rev-vdW-DF2 run on bare rutile GeO2(110), ordered monolayer of the carboxylic acid C9H18O2 (R-COOH → RCOO* + H*, R = octyl, H* on a surface anion) (remark: not checked against measurements; sensitive to the slab's thickness; a small difference, which magnifies errors) finished: incremental reaction energy per added molecule (2.80 → 3.74 nm⁻², negative if exothermic) = -2.5 eV
HSE06 hybrid DFT run on a P vacancy near the interface of pseudomorphic In0.5Ga0.5P on GaAs(001), 6.3 Å into the In0.5Ga0.5P from interface 1, at a site bonded to 2 Ga + 2 In (remark: one site in one model; this method missed its lab check) finished: isotropic Ga-69 hyperfine coupling constant of the atom with the largest spin density, charge state 0 = 1993.0 MHz
RPBE on r²SCAN geometries run on surface formed when 1.6 O atoms per nm² are added to clean Ge(100) with p(2×2) dimer buckling, recoil ejection of GeO from the surface, kick along the outward normal to the group GeO as a whole with ligands that it shared with its neighbours, which has 3 Ge-Ge, 1 Ge-O and 1 O-Ge bonds to the surface and whose Ge lies 0.82 Å below the highest atom, 1.28 nm² cell at 0 K (remark: the same calculation in r2SCAN missed its lab check on differences between elements' cohesive energies) finished: frozen-fragment dissociation energy for loss of neutral GeO = 3.76 eV
r²SCAN ΔSCF on r²SCAN+rVV10 geometries run on adsorbate-free Ni (111) facet, C atom (in C2H5; bonded to 2 H and C, and to 3 Ni of the surface) of the adsorbed product of the step ZnEt2 → ZnEt* + Et*, coverage 1.20 per nm² (remark: its lab check passed, but had no case like this; the product may have lower forms) finished: binding energy of the C 1s photoemission line (zero at the Fermi level, calibrated using one measured line) = 284.02 eV
r2SCAN meta-GGA run on amorphous In-Ga-Zn oxide (In:Ga:Zn = 2:3:1), O atom (bonded to 3 Ga; 3.26 Å from the defect) at an O vacancy (charge 0; the missing O was bonded to 2 In, 1 Ga and 1 Zn; nearest metals Zn at 1.4 Å, In at 1.8 Å, In at 2.3 Å, Ga at 2.7 Å and Ga at 3.8 Å) (remark: such values missed their lab check; a learned potential made the glass) finished: ¹⁷O C_Q = 5.60 MHz, asymmetry parameter of the nuclear quadrupole interaction = 0.24
G0W0@r²SCAN + r²SCAN+rVV10 relaxation energies run on Ge4SeS3 in P-1, Si on S's site, an ordered alloy, on the 2i site with 3 Ge neighbours at a mean 2.44 Å (remark: a charge may not be stable; not converged with the cell's size; not checked against measurements) finished: (+2/+4) defect level above the top of the valence band = 0.08 eV
r²SCAN+rVV10+SOC run on interstitial Zr inside the layer in free-standing monolayer ZrNCl (β) (remark: such values missed their lab check) finished: (+1/+2) defect level above the top of the valence band = 1.27 eV, (+1/+2) defect level below the bottom of the conduction band = 0.92 eV, ε(+2/+1) vs. vacuum = -5.68 eV
rev-vdW-DF2 with HSE06 band edges run on Si2CN4 in Aea2, interstitial Ar, with the pure elements as reservoirs (remark: a lower state may be missing; not checked against measurements) finished: E_form (E_F at midgap) = 0.82 eV, lowest-formation-energy charge state at midgap = 0.00 e
r2SCAN meta-GGA run on wurtzite beryllium oxide in P6_3mc, No. 186, nearest-neighbor B_Be–F_O pair, charge 0, C1 symmetry, atom: the defect's B, with 3 O and 2 Be as neighbours finished: maximum eigenvalue of the atom's 3×3 on-site Hessian block (all other atoms frozen) = 34.9 eV/Å², intermediate principal value of the onsite force-constant tensor Φ_ii (all other atoms clamped) = 22.3 eV/Å², on-site force constant along the softest direction (all other atoms fixed) = 18.0 eV/Å²
HSE06 hybrid DFT run on orthorhombic hafnium oxide in Pca2_1, No. 29, nearest-neighbor Mg_Hf–Va_O pair, charge +1, spin 1/2, on the O site with 3 Hf at a mean 2.10 Å, about C1 symmetry, nucleus: Hf with 7 O at 2.04 to 2.24 Å, 2.24 Å from the atom with the most spin (remark: this charge is never the stable one; the electron may be partly the host's own; the isotropic part lacks core polarization) finished: isotropic hyperfine coupling constant of ¹⁷⁷Hf = -15.7 MHz, ¹⁷⁷Hf dipolar HFC A_dip (A∥ = A_iso + 2A_dip) = -0.59 MHz
HSE06 on r²SCAN geometries run on cubic BN (F-43m) with S on 1.56% of the N sites (1.3×10²¹ cm⁻³), periodic array of neutral dopants, at the undoped r2SCAN lattice, no spin-orbit coupling (remark: not checked against measurements) finished: Fermi level position above the conduction band edge of the undoped host in the rigid-band approximation (RBA) at the same electron count = 0.494 eV, rigid-band DOS at E_F of the host at the same n-type carrier concentration = 4.2e+21 per eV per cm³
PBEsol on r²SCAN geometries run on single interstitial Sn atom in a-Ta50C25N25, relaxed from the largest voids, mean over sites (remark: the same calculation in r2SCAN missed its lab check; a learned potential made the glass; other atoms move most in some hops; a lower path may be missing; an estimate, as the glass settled further at some sites; the glass settled further at some sites; single hops understate the barrier to diffusion) finished: transition-state solution energy for the easiest hop, relative to bulk tin = 3.79 eV